Simulation summary

hexagonal silicon(IV) oxide (P6222), uniaxial ε_[1-100] = +4.5%, ε_⊥ = 0 by non-SCC DFTB (tight binding) => E(ε) − E(0) 17.02 meV atom⁻¹, tension-positive uniaxial stress 9.312 GPa
trigonal NiCuIn3 (P3m1), -1.5% uniaxial deformation along [1-100] by PBEsol => average Poisson strain 0.479 %
rhombohedral magnesium tin nitride (R-3m) by MACE-MPA-0 (machine-learned potential) => E_form 0.37 eV/atom
In2SeS (R3m) by PET-OMAD-S+D3(BJ) (machine-learned potential) => mean atomic volume 25.8 A^3/atom
tetragonal La2CoTiS6 (P4/mmm) by MACE-MPA-0 (machine-learned potential) => E_form -1.33 eV/atom
orthorhombic ordered Hf0.25Zr0.75O2 (Pmm2), +6.75% shear, axes [100] and [010] by HSE06@PBE => theoretical E_g^dir 5.810 eV
trigonal Ru2RhNi (P3m1) by PET-OMat-S (machine-learned potential) => mean atomic volume 13.2 A^3/atom
PdNi3 (Cmmm) by PBEsol => unscreened plasma energy averaged over polarisation directions 6.771 eV, directionally averaged resistivity–mean free path product 4.486 10⁻¹⁶ Ω m², Poisson's ratio from the Hill-averaged bulk and shear moduli 0.309, polycrystalline P-wave velocity 5.807 km s⁻¹, aggregate shear-wave velocity V_S 3.051 km s⁻¹, elastic Debye temperature θ_D 449.2 K
rhombohedral CuAlTi2O6 (R3), -0.75% equibiaxial strain in (0001) by PET-MAD-S 1.6 (machine-learned potential) => mean atomic volume 9.7 A^3/atom
trigonal VCo2Si6 (P-3m1) by MACE-MPA-0 (machine-learned potential) => VRH shear modulus G 61.55 GPa, VRH-averaged elastic modulus E 160.1 GPa, elastic stiffness coefficient c11 229.7 GPa, elastic stiffness coefficient c12 111.1 GPa, elastic stiffness coefficient c13 91.43 GPa, elastic stiffness coefficient c33 174.2 GPa
rhombohedral Ru2IrNiAl4 (R-3m) by PET-OMat-S (machine-learned potential) => E_form -0.78 eV/atom
monoclinic Fe3Co2 (C2/m) by PET-OMat-S (machine-learned potential) => E_form -0.03 eV/atom
cubic W15Co (Pm-3m) by PET-OMat-S (machine-learned potential) (remark: without LO-TO splitting) => highest phonon wavenumber at q = 0 (without LO–TO splitting) 214 cm⁻¹
trigonal Cu6S4SeTe (P3m1) by PBEsol+D3(BJ) => density of electronic states g(E) within roughly 0.4 eV on either side of the Fermi level 0.723 states/eV per atom
ordered W0.5Mo0.5S2, isolated sheet, biaxial strain ε_∥ = +1% by GFN1-xTB (tight binding) => E(ε) − E(0) 2.299 meV atom⁻¹, mean normal membrane stress (tension positive) 1.184 N/m
tetragonal MgPbO2 (P4mm) by rev-vdW-DF2 (remark: doubtful) => mean atomic volume 17.5 A^3/atom